DFT results

Compound & Case & Functional & Remark & Result \\
\hline
single Cu adatom on the Ta(110) surface alloy with 25 at.% Ru in the outermost layer & - & transition-state theory on r2SCAN+rVV10 & not checked against measurements; the added element's arrangement is assumed & single-path hopping rate in the most favorable direction at 25 °C 10000 s⁻¹; single-path hopping rate in the most favorable direction at 100 °C 460000 s⁻¹; single-path hopping rate in the most favorable direction at 250 °C 3.5e+07 s⁻¹; single-path hopping rate in the most favorable direction at 400 °C 3.9e+08 s⁻¹ \\
an adlayer of NH on Rh(111) & 1.01 nm² cell & r2SCAN+rVV10//rev-vdW-DF2 & the surface itself rearranges; the slab's lower magnetic state isn't used & adsorbate formation energy averaged over the layer, 11.9 nm⁻², with chemical potentials set by NH$_3$(g) and H$_2$(g) 0.42 eV; adsorbate formation energy averaged over the layer, 12.9 nm⁻², with chemical potentials set by NH$_3$(g) and H$_2$(g) 0.50 eV \\
the reaction CHOH* → CH* + OH* on Mo(321) & - & r2SCAN+rVV10//rev-vdW-DF2 & the same calculation in rev-vdW-DF2 missed its lab check & forward barrier E$_a$,fwd, referenced to the adsorbed reactant 0.16 eV \\
lone In adatom on a suspended 1H-MoS$_2$ sheet, one layer thick, where the three S columns around one ring are vacant & - & rev-vdW-DF2 on r2SCAN+rVV10 geometries & not checked against measurements & cross-layer diffusion barrier starting at the landing site 2.34 eV; barrier to cross the sheet from its most stable binding site 2.42 eV \\